Computed values

At the HSE03 level, a nanosheet of GeTe (ε_biax = +1% in plane) shows a computed band gap of 0.92 eV.
At the PET-MAD-S 1.6 (machine-learned potential) level, Nb2CP (No. 26) (pressurized to 4.5 GPa) shows a volume of 13.9 Å³/atom.
According to DFT-r2SCAN, CdZn2 (P6/mmm) (remark: doubtful) has a mean Fermi velocity of 13.19 10⁵ m/s.
According to WC, D022 TaAl3 (lattice fixed to that of MoAl3) has a computed band gap of 0.00 eV. Experimentally, unstrained TaAl3 (I4/mmm) has a band gap of 0 eV (metallic, no gap).